First-principles data

Formula & Symmetry & System & Method & Remark & Result \\
\hline
IF⁺ + F + 2e⁻ channel in electron ionization of gaseous IF$_{2}$ & - & - & CCSD(T)//ωB97X-D3(BJ) & not checked against measurements & thermodynamic threshold (T = 0 K) 12.43 eV \\
pair of neutral Be and K atoms in vacuum & - & for the lowest-energy unrestricted determinant found & scalar-relativistic r²SCAN & - & expectation value of the total spin-squared operator S² at r = 2.2 Å 0.77; expectation value of the total spin-squared operator S² at r = 2.4 Å 0.76; expectation value of the total spin-squared operator S² at r = 2.6 Å 0.77; expectation value of the total spin-squared operator S² at r = 2.8 Å 0.77; expectation value of the total spin-squared operator S² at r = 3 Å 0.78 \\
gas-phase dissociation Zr(tBu)Cl3 → Zr(tBu)Cl2 + Cl & - & - & PBE0-D3(BJ)//ωB97X-D3(BJ) & not checked against measurements & BDE at 0 K 5.01 eV \\
monoclinic ZrO2 & P21/c & vacancy of O next to a vacancy of O, charge +1, spin 1/2, on the O site with 4 Zr at a mean 2.21 Å and the O site with 3 Zr at a mean 2.09 Å, about C1 symmetry, nucleus: Zr with 6 O at 2.03 to 2.26 Å, with the most spin & DD-PBE0 on HSE06 geometries & - & Voronoi spin population of the atom 0.259 electrons \\
aqueous etch step in which acetic acid breaks the Ga-P bond of the GaP model cluster Ga(OH)$_{2}$(H$_{2}$O)-PH$_{2}$ & - & plus 3 explicit H2O, etchant conc. 1 M, route beginning with attachment of the incoming group to the metal & LC-ωPBE-D3(BJ)/SMD//B3LYP-D4 & this method missed its lab check; in ωB97M-V/SMD it lies below a neighboring minimum, so is no barrier from that side; includes the metal's uptake of water; the metal may hold too few waters & Gibbs free energy of TS3 (Ga-P bond cleavage) relative to the separated reactants at 25 °C -7.8 kJ mol⁻¹ \\
Ru(0001), with a quarter layer of O in hcp hollows (2×2) & - & C atom (bonded to 2 H and 2 C; one of 2 alike) of intact adsorbed tricarbonyl(1,3-cyclohexadiene)ruthenium, coverage 0.99 per nm² & r²SCAN ΔSCF on r²SCAN+rVV10 geometries & not checked against measurements & core-level C 1s binding-energy shift (relative to C bonded to 2 H and 2 C in gaseous Ru(chd)(CO)3, after adding the adsorbate-free surface's work function) -0.71 eV; initial-state part of the C 1s shift (relative to C bonded to 2 H and 2 C in gaseous Ru(chd)(CO)3, after adding the adsorbate-free surface's work function) 0.78 eV; final-state (screening) part of the C 1s shift (relative to C bonded to 2 H and 2 C in gaseous Ru(chd)(CO)3, after adding the adsorbate-free surface's work function) -1.49 eV \\
AlN (aluminum nitride) & P6$_{3}$mc, No. 186 & intrinsic I$_{1}$ fault on the (0001) plane, at an electron carrier density n$_{e}$ of 2×10^20 cm^-3 & LDA on r²SCAN geometries & not checked against measurements & fault energy per unit area 70.9 mJ/m² \\
4H-silicon carbide & - & N$_\text{C}$–V$_\text{Si}$ pair, 4H polytype, charge -2, spin 1/2, on the hexagonal site of C and the quasi-cubic site of Si, about C1 symmetry, nucleus: Si with 4 C at 1.83 to 1.90 Å, 1.83 Å from the atom with the most spin, the lower in isotropic coupling's size of 2 such & HSE06 & - & Voronoi spin population of the atom 0.009 electrons; s-orbital spin population in the atom's PAW sphere -0.004 electrons; atomic p spin population ρ$_{p}$ (PAW sphere) -0.008 electrons; atomic d spin population ρ$_{d}$ (PAW sphere) 0.011 electrons \\
ZB AlN:Be (Be on 12.5% of cation sites, compensating V_N on 4.17% of N sites) & - & fully relaxed Al$_{42}$Be$_{6}$N$_{46}$ supercell, one special quasi-random structure & r²SCAN+rVV10 & - & effective coordination number (ECN) of Al 3.9; mean bond length at Al sites 1.881 Å; effective coordination number (ECN) of Be 3.3; mean bond length at Be sites 1.737 Å; effective coordination number (ECN) of N 3.9; mean bond length at N sites 1.860 Å \\
free-standing HfO$_{2}$ slab (parent phase: polar orthorhombic Pca21, orientation: (011), cation layers: 6) & - & polar axis ∥ c, H$_{2}$O adsorbed on both sides (3 per side per 37 Å² cell), the positive side losing 1 H⁺ per cell to the negative side & LDA on r²SCAN+rVV10 geometries & not checked against measurements; some molecules are loosely bound and turn easily; sensitive to the arrangement of H & vacuum level step across the film (positive-polarization side minus negative-polarization side) -0.31 eV \\
amorphous Ga-Zn oxide (Ga:Zn = 1:1) & - & O atom (bonded to 2 Ga at 1.78 Å), defect-free, quenched sample 1 & HSE06 on r²SCAN geometries & such values missed their lab check; a learned potential made the glass & ¹⁷O quadrupole coupling C_Q (eQV_zz/h) -5.19 MHz \\
C (carbon) & Fd$\bar{3}$m, No. 227 & V$_\text{C}$ center, spin-polarized, total moment 0 μB at charge state +2 and 1 μB at charge state +1 & DD-r²SCAN & such values missed their lab check & E$_{em}$ for electron capture at q = +2 (vertical, if radiative) 5.23 eV; vertical photoionization energy for electron emission from charge state +1 5.48 eV; photon energy of vertical emission on hole capture at charge +1, if radiative 0.11 eV; vertical photoionization energy for hole emission from charge state +2 0.36 eV \\
Ge diffusion along the Σ5(210)[001] STGB in fcc Al & - & - & RPBE & the same calculation in r2SCAN missed its lab check & E$_{m}$(Ge_Al–V_Al) along [001] 0.40 eV; E$_{m}$(Ge_Al–V_Al) along [1$\bar{2}$0] 0.48 eV; E$_{m}$ of the Ge interstitial/interstitialcy along [001] 0.30 eV; E$_{m}$ of the Ge interstitial/interstitialcy along [1$\bar{2}$0] 0.61 eV \\
clean GaAs(111)A-(2×2) surface & - & reaction CBr4(g) → CBr3* + Br* (dissociative adsorption; CBr3 goes to the As atom and Br to the Ga atom) at two bonded surface atoms (bare Ga and bare As), surface cell area 1.66 nm² & RPBE//r²SCAN+rVV10 & not checked against measurements & energy of adsorption before reaction, with negative values for bound states 0.29 eV; reaction energy at the most stable site found, from separated reactants to product 0.02 eV \\
amorphous InGaZnO4 with 6.9 OH per nm² & - & N atom (bonded to 2 C and Zr, and to Ga of the surface; N-C 1.47 Å, N-Zr 2.35 Å, N-surface Ga 2.16 Å) of intact adsorbed ZrCp(NMe2)3, coverage 0.86 per nm² & PBEsol ΔSCF on r²SCAN+rVV10 geometries & not checked against measurements; one small patch, and a learned potential made the glass; the surface is metastable, as it has a lower form; at best metastable, as a reacted form is lower & ΔBE(N 1s) relative to N bound to 2 C and Zr in CpZr(NMe2)3 vapor 0.11 eV \\
gaseous NFCl & - & name: chlorofluoronitrogen & B2GP-PLYP-D3(BJ)//ωB97X-D3(BJ) & not checked against measurements; a ground state's spin is unsure & adiabatic electron affinity (anion is a weakly bound complex of fragments) 1.75 eV; VDE of the anion (dissociated into weakly bound fragments) 3.55 eV \\
sublimation Ti2(C6H12O2)2(dmae)4(s) → Ti2(C6H12O2)2(dmae)4(g) (C6H12O2 has SMILES CC(C)([O-])C(C)(C)[O-]) & - & molecular crystal, sp. gr. P$\bar{1}$, Z(primitive) = 1 & r²SCAN+rVV10//rev-vdW-DF2 & the same calculation in rev-vdW-DF2 missed its lab check on differences between like compounds & static energy of sublimation ΔE$_{sub}$, phonons and molecular vibrations excluded 190.4 kJ mol⁻¹; estimated sublimation enthalpy ΔH$_{sub}$ at 298 K (static ΔE$_{sub}$ − 2RT) 185.4 kJ mol⁻¹ \\
Mg_Al at the 180° (10$\bar{1}$0) domain wall in wurtzite AlN & - & IDB*-type inversion domain wall (zigzag), defect in the -1 charge state, areal defect density 1/185 Å⁻², flat-wall migration & r²SCAN on r²SCAN+rVV10 geometries & not checked against measurements & domain-wall motion barrier without the defect, for the same wall area 6.017 eV \\
CNH2 adsorbed on Si-terminated ZrSi2(021) (axes c < a < b) & - & - & r²SCAN+rVV10//rev-vdW-DF2 & the same calculation in rev-vdW-DF2 missed its lab check & formation energy w.r.t. CH$_{4}$(g) + NH$_{3}$(g) + H$_{2}$(g) 1.78 eV \\
CH$_{2}$CCHCCH$_{2}$ on the mixed nickel/silicon-terminated NiSi (111) surface & - & - & RPBE//rev-vdW-DF2 & the same calculation in rev-vdW-DF2 missed its lab check & ΔE$_{form}$ (ref. CH$_{4}$(g) and H$_{2}$(g)) 6.19 eV \\
hexagonal lanthanum oxide & P$\bar{3}$m1, No. 164 & Y$_\text{La}$ center, spin-polarized, total moment 0 μB at charge state 0 and 1 μB at charge state -1 & HISS & from an extrapolated curve; such values missed their lab check & reorganization energy in charge state -1, from the optimized geometry of charge state 0 0.87 eV; S (q = -1, from the q = 0 geometry) 29 \\
Hf_Se in free-standing monolayer 2H-WSe$_{2}$ & - & - & HSE06 & such sites, shapes and spins missed their lab check & total magnetic moment (spin only) in charge state +1 1 μ_B; d$_{NN}$(Hf–W), q = +1 2.67 Å; Hf Bader charge, charge state +1 1.35 e; total magnetic moment (spin only) in charge state 0 0.0 μ_B; d$_{NN}$(Hf–W), q = 0 2.70 Å; Hf Bader charge, charge state 0 1.30 e \\
gas-phase reaction SiPh(OMe)3 + H2O → Si(OH)(OMe)3 + C6H6 & - & - & transition-state theory on CCSD(T)//PBE0-D3(BJ) & not checked against measurements; the barrier from the reactants' complex may be much higher & common logarithm of the pseudo-unimolecular rate constant in s⁻¹ at 200 °C with the co-reactant at 100 Pa -16.2; common logarithm of the pseudo-unimolecular rate constant in s⁻¹ at 300 °C with the co-reactant at 100 Pa -13.1; common logarithm of the pseudo-unimolecular rate constant in s⁻¹ at 400 °C with the co-reactant at 100 Pa -10.8 \\
pristine W(110) & - & surface W atom (bonded to 10 W, and to 2 C and Ru of the adsorbate; 0.1 Å below the adsorbate-free surface's top heavy atom) beside reacted tricarbonyl(1,3-cyclohexadiene)ruthenium (split into C8H8O2Ru (on W) and CO (on W)), adsorbed at an areal density of 0.88/nm² & r²SCAN+rVV10 & other products may be lower & length of the shortest tungsten–tungsten bond 2.65 Å; max. W-W bond distance 3.25 Å; shortest W–C bond length to the adsorbate 2.28 Å; largest W(surface)–C(adsorbate) bond distance 2.32 Å; tungsten–ruthenium bond distance to the adsorbate 2.52 Å \\
diamond cubic silicon & Fd$\bar{3}$m, No. 227 & S$_\text{Si}$–S$_\text{Si}$ pair, charge 0, atom: Si with 1 S at 2.30 Å and 3 Si at 2.33 to 2.35 Å, 2.3 Å from the defect & PBEsol ΔSCF on r²SCAN geometries & such values missed their lab check; one k-point can split like atoms by about 0.3 eV; the frozen core may make Si's shifts 10 to 20% too large; less sure, as charge may have moved towards the hole & Si 2p BE shift vs. pristine crystal 0.37 eV \\
the aqueous equilibrium [Fe(H2O)6]³⁺ + C6H4N3⁻ ⇌ [Fe(C6H5N3)(OH)(H2O)4]²⁺ + H2O & - & ligand, in any protonation state: benzotriazole & PBE0-D3(BJ)/SMD//B3LYP-D4 with no outer waters & the same calculation in ωB97M-V/SMD missed its lab check; the method's mean absolute error on like measurements is 8.8 log units & binding constant expressed as log10 K at 25 °C 20.9 \\
α-quartz silica & P3$_{2}$21, No. 154 & F$_\text{O}$–V$_\text{Si}$ pair, charge -2, C1 symmetry, local vibrational mode: the only one, mainly a stretch of Si-F, in a phonon gap & r2SCAN & its lab check passed, but had no case like this & ν$_{harm}$ 966 cm⁻¹; harmonic LVM frequency ω with one ³⁰Si instead of ²⁸Si at a distance of 1.57 Å from the defect F atom 953 cm⁻¹ \\
CH2NCH2 adsorbed on Hf/N-terminated HfN(100) & - & - & rev-vdW-DF2 & the program warned about an electronic state & net Bader charge of the adsorbate -0.73 e; ΔWF on adsorption, 1.03 nm² per adsorbate 0.11 eV; maximum harmonic vibrational wavenumber of the adsorbate 3081 cm⁻¹ \\
gas-phase dissociative ionization e⁻ + Nb(NMe2) → Nb⁺ + NMe2 + 2 e⁻ & - & - & PBE0-D3(BJ)//ωB97X-D3(BJ) & not checked against measurements; an atom's spin-orbit lowering may be too small & thermodynamic threshold (T = 0 K) 10.25 eV \\
indium gallium oxide (amorphous, 3 In per 1 Ga) & - & O atom (bonded to 2 In and 1 Ga at 1.82 to 2.15 Å), defect-free, melt-quenched sample 3 & r²SCAN with semicore states & such values missed their lab check; a learned potential made the glass & ¹⁷O quadrupole coupling C_Q (eQV_zz/h) 5.44 MHz \\
a-In–Ga–Zn–O with cation ratio In:Ga:Zn = 2:2:1 & - & O atom (bonded to 1 In, 1 Ga and 1 Zn at 1.85 to 2.13 Å), defect-free, melt-quenched sample 1 & r²SCAN with semicore states & such values missed their lab check; a learned potential made the glass & ¹⁷O quadrupole coupling C_Q (eQV_zz/h) 4.97 MHz \\
Lu-doped wurtzite AlN with Lu on 33.3% of cation sites & - & film orientation (0001), +1% biaxial strain, Al$_{32}$Lu$_{16}$N$_{48}$ simulation cell, one quasi-random structure & LDA & the same calculation in r2SCAN+rVV10 missed its lab check & electromechanical coupling coefficient k_t² 23.1 % \\